DFT results

crystal	case	theory	remark	energy to remove a neutral SiHCl fragment to infinity without any relaxation [eV]
(100) face of Si0.5Ge0.5, 2×1 reconstructed and covered with one hydrogen per dimer atom, after gaining 3.3 HCl units per square nanometer	recoil ejection of SiHCl from the surface, SiHCl with 2 Si-Ge bonds to the surface given a translational kick straight out along the normal, its Si starting 3.49 Å under the highest atom, in a 1.22 nm² cell at 0 K	HSE06 on r2SCAN geometries	not checked against measurements	3.93